Computed values

r2SCAN meta-GGA predicts that NaCu<sub>6</sub>Ta<sub>8</sub>O<sub>24</sub> (Pm-3) has a formation energy from the elements of -2.41 eV per atom.
r2SCAN meta-GGA predicts that the (20-1) facet of BiO<sub>2</sub> (C2/c) has a surface formation energy of 0.88 J/m².
r2SCAN meta-GGA gives KSr<sub>2</sub>Hf<sub>2</sub>TiON<sub>5</sub> (P4/nmm) a ρ<sub>calc</sub> of 6.08 g/cm^3, a formation energy ΔE<sub>cp</sub> relative to the most competing phases of 34 meV per atom and an atomization energy per atom of 5.86 eV per atom.
r2SCAN meta-GGA predicts that GdCu<sub>18</sub>In<sub>9</sub>Ga<sub>8</sub>O<sub>36</sub> (P-3m1) has a formation energy from the elements of -1.41 eV per atom.